r2SCAN+rVV10 run on clean (100)-oriented TiN surface, MoCl5 adsorbed on a full inhibitor layer of butanoic acid (bound by nPrCOOH → C4H7O2* + ½ H2; 5.6 per nm²), slab cell with a surface area of 1.78 nm² (remark: not checked against measurements; the adsorbed precursor is ionized, so this holds only at about one per cell) finished: molecular adsorption energy (negative if bound) = -1.82 eV
rev-vdW-DF2//r2SCAN+rVV10 run on pristine W(110), bis(acetylacetonato)dioxomolybdenum adsorbed on a full inhibitor layer of aniline (bound by aniline → C6H6N* + ½ H2; 2.7 per nm²), less one molecule per cell,, slab cell with a surface area of 1.48 nm² (remark: not checked against measurements) finished: molecular adsorption energy (negative if bound) = -4.32 eV
ωB97M-V//r2SCAN+rVV10 run on fluorine-functionalized amorphous HfO2 at a coverage of 6.7 F/nm², tricarbonyl(trimethylenemethane)ruthenium adsorbed on a full inhibitor layer of aniline (bound by aniline → aniline*; 3.3 per nm²), slab cell with a surface area of 1.19 nm² (remark: not checked against measurements; one patch of a glass that a learned potential made; the slab has a lower form) finished: molecular adsorption energy (negative if bound) = -0.69 eV
optB88-vdW//r2SCAN+rVV10 run on pristine Ru(0001), dicobalt hexacarbonyl tert-butylacetylene adsorbed on a full inhibitor layer of aniline (bound by aniline → C6H6N* + ½ H2; 1.9 per nm²), slab cell with a surface area of 1.57 nm² (remark: not checked against measurements) finished: molecular adsorption energy (negative if bound) = -1.29 eV
HSE06-D3(BJ)//r2SCAN+rVV10 run on β-Si3N4(0001) with 6.0 OH and 6.0 NH per nm², carrying the product of O-H* + Ru(dmpd)2 → O-Ru(dmpd)* + Hdmpd, H2 adsorbed, 1.50 nm² cell (remark: not checked against measurements; the precursor's own reaction is doubtful; the slab has a lower form) finished: molecular adsorption energy (negative if bound) = -0.28 eV
rev-vdW-DF2//r2SCAN+rVV10 run on (OH + H)/Si(100)-(2×1) (1 OH and 1 H per dimer, all OH on the same side of the row), MoCl5 adsorbed on a full inhibitor layer of (dimethylamino)trimethylsilane (bound by SiMe3(NMe2) + H* → SiC3H9* + C2H7N; 3.4 per nm²), less one molecule per cell,, slab cell with a surface area of 1.18 nm² (remark: not checked against measurements; an electron may have moved between the precursor and the surface) finished: molecular adsorption energy (negative if bound) = -1.04 eV
optB88-vdW//r2SCAN+rVV10 run on pristine Cu(111), bis(ethylcyclopentadienyl)ruthenium adsorbed on a full inhibitor layer of 1,3-diisopropylimidazol-2-ylidene (bound by IiPr → IiPr*; 1.3 per nm²), less one molecule per cell,, slab cell with a surface area of 1.48 nm² (remark: not checked against measurements) finished: molecular adsorption energy (negative if bound) = -1.36 eV
rev-vdW-DF2//r2SCAN+rVV10 run on bare Co(0001), Co(CO)3(NO) adsorbed, 0.84 nm² cell (remark: this method missed its lab check on desorption) finished: molecular adsorption energy (negative if bound) = -2.57 eV